First-principles data

r2SCAN+rVV10 gives C<sub>24</sub>H<sub>24</sub>N<sub>2</sub>O<sub>8</sub> [P-1, #2] a formation energy from the elements of -0.33 eV atom⁻¹.

r2SCAN gives V<sub>5</sub>Ge<sub>3</sub>C [P6<sub>3</sub>/mcm, #193] a formation energy from the elements of -0.47 eV atom⁻¹.

r2SCAN predicts that Ti<sub>4</sub>WC<sub>4</sub>N [R-3m, #166] has a formation energy from the elements of -1.00 eV atom⁻¹.

r2SCAN gives TiAg<sub>4</sub>Zn<sub>5</sub> [P4/mmm, #123] a formation energy from the elements of -0.08 eV atom⁻¹.

r2SCAN+rVV10 predicts that HgC12N6H8Br2 [P-1] has a formation energy from the elements of 0.08 eV atom⁻¹.

r2SCAN+rVV10 predicts that K<sub>3</sub>InI<sub>4</sub> [Cmmm, #65] has a formation energy from the elements of -1.38 eV atom⁻¹.

r2SCAN gives Co<sub>3</sub>Pt [I4/mmm, #139] a formation energy from the elements of -0.07 eV atom⁻¹.

r2SCAN+U predicts that Ruddlesden-Popper Sr<sub>4</sub>Fe<sub>3</sub>O<sub>10</sub> has a formation energy from the elements of -2.36 eV atom⁻¹.

r2SCAN+rVV10 predicts that Cs<sub>2</sub>Pu<sub>2</sub>HfSe<sub>6</sub> [C2/m, #12] has a formation energy from the elements of -1.75 eV atom⁻¹.

r2SCAN+rVV10 gives Tl<sub>3</sub>Dy<sub>3</sub>HfS<sub>8</sub> [R-3m, #166] a formation energy from the elements of -1.74 eV atom⁻¹.

r2SCAN+rVV10 predicts that CuRhTe<sub>4</sub> [P2/m, #10] has a formation energy from the elements of -0.27 eV atom⁻¹.

r2SCAN predicts that SrCa<sub>4</sub>Mg<sub>5</sub> [P4/mmm, #123] has a formation energy from the elements of -0.07 eV atom⁻¹.

r2SCAN gives Ni<sub>2</sub>RhPd [Pmmm, #47] a formation energy from the elements of 0.03 eV atom⁻¹.

r2SCAN gives Ca<sub>3</sub>Ce<sub>2</sub>ZrN<sub>6</sub> [C2/m, #12] a formation energy from the elements of -1.59 eV atom⁻¹.

r2SCAN gives ZrWIr6 [P-6m2] a formation energy from the elements of -0.59 eV atom⁻¹.

r2SCAN+rVV10 gives Ac<sub>5</sub>GaTe<sub>8</sub> [I-4, #82] a formation energy from the elements of -1.72 eV atom⁻¹.

r2SCAN+rVV10 predicts that CdZnGeSe<sub>4</sub> [I-4, #82] has a formation energy from the elements of -0.56 eV atom⁻¹.

r2SCAN predicts that RbCaCuF<sub>6</sub> [Imma, #74] has a formation energy from the elements of -2.87 eV atom⁻¹.

r2SCAN+U predicts that K<sub>4</sub>La<sub>3</sub>PuO<sub>8</sub> [R-3m, #166] has a formation energy from the elements of -2.90 eV atom⁻¹.

r2SCAN gives CsKNp2O7 [P4/mmm] a formation energy from the elements of -2.84 eV atom⁻¹.

r2SCAN predicts that Nd2Zr2O5S2 [I4/mmm] has a formation energy from the elements of -3.36 eV atom⁻¹.

r2SCAN predicts that Sc2Pd5Zn [Pbam] has a formation energy from the elements of -0.89 eV atom⁻¹.

r2SCAN+U gives MgPuF<sub>6</sub> [C2/m, #12] a formation energy from the elements of -3.82 eV atom⁻¹.

r2SCAN predicts that RhIrPd [P-3m1] has a formation energy from the elements of 0.01 eV atom⁻¹.

r2SCAN+U gives Ba<sub>5</sub>Cr<sub>3</sub>O<sub>12</sub>F [P6<sub>3</sub>, #173] a formation energy from the elements of -2.79 eV atom⁻¹.

r2SCAN+U predicts that Cu<sub>2</sub>Co<sub>3</sub>Mn<sub>3</sub>O<sub>16</sub> [Cm, #8] has a formation energy from the elements of -1.04 eV atom⁻¹.

r2SCAN gives CaSnF<sub>6</sub> [P312, #149] a formation energy from the elements of -3.31 eV atom⁻¹.

r2SCAN gives CeNiScSe3 [Cmcm] a formation energy from the elements of -1.67 eV atom⁻¹.

r2SCAN predicts that Hf<sub>2</sub>ZrZnN [Cmcm, #63] has a formation energy from the elements of -0.99 eV atom⁻¹.

r2SCAN+U gives Ca2CuWO6 [P21/c] a formation energy from the elements of -2.50 eV atom⁻¹.

r2SCAN+rVV10 gives SrY<sub>6</sub>OsBr<sub>12</sub> [R-3, #148] a formation energy from the elements of -1.87 eV atom⁻¹.

r2SCAN gives La<sub>6</sub>AlSn [P4/mmm, #123] a formation energy from the elements of -0.39 eV atom⁻¹.